Fe$_2$PBr (space group No. 166) by r²SCAN → Fermi-surface average of v$_F$ 1.590 10⁵ m/s, largest local magnetic moment (spin contribution) 1.088 Bohr magnetons
Ga$_3$Li (space group No. 221) by r²SCAN (remark: doubtful) → Fermi-surface average of v$_F$ 13.40 10⁵ m/s
Bi (space group Pm-3m), at 10 GPa by WC+SOC → Fermi-surface average of v$_F$ 14.10 10⁵ m/s
LiNiO2 (space group C2/m) by PBE → Fermi-surface average of v$_F$ 1.445 10⁵ m/s, largest local magnetic moment (spin contribution) 0.717 Bohr magnetons
Na$_2$PtZn (space group No. 123) by PBEsol (remark: doubtful) → Fermi-surface average of v$_F$ 8.578 10⁵ m/s
GaAlNAs (space group R3m) by r²SCAN+rVV10 (remark: doubtful) → Fermi-surface average of v$_F$ 8.989 10⁵ m/s
NbAg (space group No. 123), fixed NbRu cell by rSCAN (remark: doubtful) → Fermi-surface average of v$_F$ 3.785 10⁵ m/s
PtCoOSe (space group R3m), +2.25% uniaxial strain along [1-100] by r²SCAN → Fermi-surface average of v$_F$ 4.276 10⁵ m/s
TiNbN$_2$ (space group No. 123), +0.8% equibiaxial strain in (110) by rSCAN (remark: doubtful) → Fermi-surface average of v$_F$ 7.442 10⁵ m/s
InGaNSb (space group No. 156) by PBEsol (remark: doubtful) → Fermi-surface average of v$_F$ 4.413 10⁵ m/s
NiCu (space group No. 194) by PBE → Fermi-surface average of v$_F$ 3.411 10⁵ m/s
NbAlN$_2$ (space group No. 164), -1.2% equibiaxial strain in (0001) by LDA (remark: doubtful) → Fermi-surface average of v$_F$ 4.572 10⁵ m/s
NiPd (space group No. 187) by PBE (remark: doubtful) → Fermi-surface average of v$_F$ 1.929 10⁵ m/s
TaWN2 (space group P4/mmm) by PBE (remark: doubtful) → Fermi-surface average of v$_F$ 6.897 10⁵ m/s
Si2CGe (space group R3m), +3% uniaxial strain along [0001] by PBE (remark: doubtful) → Fermi-surface average of v$_F$ 7.707 10⁵ m/s
Ru$_3$Ir (space group No. 25) by LAK (remark: doubtful) → Fermi-surface average of v$_F$ 5.332 10⁵ m/s
SnCdSe$_2$ (space group No. 123), -2.4% uniaxial strain parallel to [001] by PBEsol (remark: doubtful) → Fermi-surface average of v$_F$ 6.896 10⁵ m/s
YPb$_3$ (space group No. 221) by LDA → Fermi-surface average of v$_F$ 6.519 10⁵ m/s, Voigt–Reuss–Hill shear modulus 14.28 GPa, modulus of elasticity (Hill average) 39.80 GPa, elastic stiffness c11 70.01 GPa, elastic stiffness c12 58.16 GPa, elastic stiffness c44 25.37 GPa
NbP (space group No. 194), NiAs-type input structure by PBE (remark: doubtful) → Fermi-surface average of v$_F$ 3.055 10⁵ m/s
PdPt$_3$ (space group No. 221), shear strain of +1.2% between the [110] and [001] directions by r²SCAN (remark: doubtful) → Fermi-surface average of v$_F$ 2.895 10⁵ m/s
YGa$_3$ (space group No. 221) by PBEsol+SOC (remark: doubtful) → Fermi-surface average of v$_F$ 7.562 10⁵ m/s
GaAl (space group C2/m) by LDA → Fermi-surface average of v$_F$ 12.82 10⁵ m/s
Au3In (space group P-3m1) by PBEsol+SOC (remark: doubtful) → Fermi-surface average of v$_F$ 7.891 10⁵ m/s
AuSn2 (space group Fm-3m), on the lattice of IrSn2 by PBEsol+SOC (remark: doubtful) → Fermi-surface average of v$_F$ 9.224 10⁵ m/s